According to PW91, orthorhombic ordered Cd<sub>0.25</sub>Mg<sub>0.75</sub>S (Amm2) has an electron effective mass of 0.24 electron masses.

At the PBE+rVV10L level, cubic F1 H1 Hg1 (F-43m) shows an electron effective mass of 0.23 electron masses.

According to LDA, Zn5STe4 (R3m) has an electron effective mass of 0.12 electron masses.

According to PBEsol, monoclinic LiYO2 (P21/c) has an electron effective mass of 0.48 electron masses.

At the r²SCAN level, cubic potassium antimonide (at 4 GPa) shows an electron effective mass of 0.20 electron masses.

According to PBE+SOC, monoclinic Br1 Cd1 Cs1 I2 (C2) (remark: doubtful) has an electron effective mass of 0.24 electron masses.

At the r²SCAN level, trigonal Mg8 S4 Se3 Te1 (P3m1) shows an electron effective mass of 0.26 electron masses.

Measurements on SiO2 (amorphous) find an electron mass of 0.5 m_e (film, tunnelling effective mass, thermally grown thin oxide, Fowler-Nordheim tunnelling). According to r²SCAN, α-quartz silica (at 3 GPa) has an electron effective mass of 0.48 electron masses.

At the PBE level, Ti2N2O (Cmc21) (+3.6% shear strain between [100] and [001]) shows an electron effective mass of 0.95 electron masses.

At the PBE level, rhombohedral Hf1 O6 Pb2 Ti1 (R3m) shows an electron effective mass of 1.36 electron masses.

According to PBE+D4, tetragonal Al4 As2 N1 P1 (I-4) has an electron effective mass of 0.22 electron masses.

At the SCAN level, monoclinic S2 Se1 Zn3 (Cm) shows an electron effective mass of 0.17 electron masses.

At the PBE level, Mg4Se3S5 (P1) shows an electron effective mass of 0.18 electron masses.

According to rev-vdW-DF2, monoclinic ordered GeS<sub>0.25</sub>Se<sub>0.75</sub> (Pm) has an electron effective mass of 0.24 electron masses.

At the PBEsol level, monoclinic Ca5 Cd1 O6 (Cm) (+1.5% axial strain along [100] at fixed cross-section) shows an electron effective mass of 0.41 electron masses.

At the LDA level, monoclinic In2 N8 Si3 Zn3 (Pm) (uniaxial strain ε = -1.5% along [100]) shows an electron effective mass of 0.26 electron masses.

According to r2SCAN+D3(BJ), hexagonal B1 In1 N1 P1 (P-6m2) has an electron effective mass of 0.27 electron masses.

According to PBE+D3(BJ), rhombohedral ordered Ga<sub>0.5</sub>Al<sub>1.5</sub>O<sub>3</sub> (R3) (uniaxial strain ε = +3% along [0001]) has an electron effective mass of 0.37 electron masses.

At the PBE+D3 level, Sr2HgGa2O6 (R-3m) shows an electron effective mass of 0.22 electron masses.

According to PBEsol, tetragonal Ag1 Lu2 Na1 O4 (I-4m2) has an electron effective mass of 0.32 electron masses.

At the PBEsol level, rhombohedral Be1 S4 Zn3 (R3m) shows an electron effective mass of 0.20 electron masses.

At the GLLB-SC level, orthorhombic Cl3 Cs1 Cu2 (Cmcm) shows an electron effective mass of 0.50 electron masses.

At the PBEsol level, monoclinic La1 Lu1 O6 Y2 (Pm) (+2.25% shear, axes [001] and [010]) shows an electron effective mass of 1.13 electron masses.

According to PBEsol, TiSiO4 (P2) (remark: doubtful) has an electron effective mass of 5.17 electron masses.

At the LDA level, cubic Ba4 Hf1 O12 Zr3 (Im-3m) shows an electron effective mass of 0.46 electron masses.

At the LDA (VWN) level, WMoS2Se2 (P-6m2) (+1.5% uniaxial strain along [1-100]) (remark: doubtful) shows an electron effective mass of 0.52 electron masses.

According to LAK, rhombohedral magnesium aluminate (R3m) (-1.5% biaxial strain parallel to (0001)) has an electron effective mass of 0.40 electron masses.

According to PBE, trigonal O8 Se1 Sn1 Te1 (P3m1) (at the lattice parameters of SnMoTeO<sub>8</sub>) has an electron effective mass of 0.33 electron masses.

At the PBE+D3(BJ) level, monoclinic Al1 Ga6 In1 P8 (Pm) (+1.6% axial strain along [010] at fixed cross-section) shows an electron effective mass of 0.11 electron masses.

According to PBEsol, orthorhombic Ba3 O9 Ti2 Zr1 (Pmm2) (at 6 GPa) has an electron effective mass of 0.71 electron masses.

At the GLLB-SC level, MgZnSiO4 (C2/m) (-1% uniaxial strain along [010]) shows an electron effective mass of 0.43 electron masses.

At the rVV10 level, orthorhombic ordered WSe<sub>1.5</sub>Te<sub>0.5</sub> (Imm2) (Imm2 ordered phase, 36% dissimilar pairs) (remark: doubtful) shows an electron effective mass of 0.55 electron masses.